Simulation summary

With rev-vdW-DF2//r2SCAN+rVV10, we obtain for the etch step (*O)3Si(OSi(CH3)3) + HF(g) + HF(g) → (*O)3SiF + HF(g) + Si(CH3)3(OH)(g) (HF replacing OSi(CH3)3, with a second HF as the proton's relay) on amorphous SiO₂ surface with OSiMe3 and OH coverages of 2.1 and 2.1 nm⁻², respectively (at the Si that starts bonded to O at 1.59, O at 1.61, O at 1.65 and O at 1.65 Å, whose 1.59 Å bond breaks, 1.45 nm² cell) (remark: not checked against measurements; one patch of a glass that a learned potential made; one site of one small amorphous model) a co-adsorption energy of both molecules before reaction (negative if bound) of -0.90 eV.